| crystal | symmetry | method | remark | ω_max(Γ) [cm^-1] |
|---|---|---|---|---|
| η-Ti3N2 | R-3m | PET-MAD-S 1.6 (machine-learned potential) | without LO-TO splitting | 544 |
| AlAsO4 | P21 | PBEsol | without LO-TO splitting | 1077 |
| Co4Ni3 | P63/m | MEAM (force field) | without LO-TO splitting | 308 |
| BaAs2P | C2/m | PET-OMat-S (machine-learned potential) | without LO-TO splitting | 408 |
| ordered In0.8Al0.2P0.6Sb0.4 | I-4m2 | PBEsol | without LO-TO splitting | 337 |
| Hf3Ti2C2N3 | Imm2 | PBEsol | without LO-TO splitting | 661 |
| ordered ZrIn0.5Al0.5 | I-4m2 | PBEsol | without LO-TO splitting | 274 |
| HfRuNiSi2 | I-4m2 | PBEsol | without LO-TO splitting | 543 |
| Ba5RhAu2 | Pbam | PBEsol | without LO-TO splitting | 119 |
| BaAuBiSe3 | P21/m | PET-OMAD-S (machine-learned potential) | without LO-TO splitting | 196 |
| Ni3Cu7 | C2/m | MACE-MPA-0 (machine-learned potential) | without LO-TO splitting | 246 |
| Ti5In | Cmmm | PET-MAD-S 1.6 (machine-learned potential) | without LO-TO splitting | 231 |